Computed values

Crystal & Case & Functional & Remark & Result \\
\hline
neutral hydrolysis in water of the Ti–O bond in the Ti silicate cluster model TiF3–OSi(OH)3 & hydrolyzed in pure water, 3 more waters included explicitly & r2SCAN-D4/SMD//B3LYP-D4 & this method missed its lab check; no saddle was found, so a constrained structure stands in for it; includes the metal's uptake of water; the metal may hold too few waters; forms with a further bridge, which can be much lower, were left out & Gibbs energy of the activated complex for titanium–oxygen bond rupture minus that of the isolated reactants at 25 °C -11.7 kJ/mol \\
aqueous-phase rupture of the Zr–N linkage in ZrF3-NHZr(OH)3, a molecular model of surface-oxidised zirconium nitride, by water alone & hydrolyzed in pure water, 3 more waters included explicitly & r2SCAN-D4/SMD//B3LYP-D4 & this method missed its lab check; includes the metal's uptake of water; the metal may hold too few waters; forms with a further bridge, which can be much lower, were left out & Gibbs energy of the activated complex for zirconium–nitrogen bond rupture minus that of the isolated reactants at 25 °C -115.1 kJ/mol \\